DFT results

a Si dangling bond (backed by one Ge, one O and one Si) with added OH near the interface of HfO2/SiO2 on Si0.75Ge0.25(001) strained to Si, 0.6 Å into the Si0.75Ge0.25 from interface 1, the upper (001) face of Si0.75Ge0.25 against SiO2 by HSE06 (remark: one site in one model; shallow levels aren't counted; a lower structure may be missing) -> stable charge across the gap of Si0.75Ge0.25 0.00 e
SiO2 on Si0.75Ge0.25(001) strained to Si, Si dangling bond (backed by two Si and one Ge, a model of the Pb1 centre) with added OH near the interface, 1.0 Å into the Si0.75Ge0.25 from interface 1 by r2SCAN (remark: one site in one model; shallow levels aren't counted; a lower structure may be missing) -> stable charge across the gap of Si0.75Ge0.25 0.00 e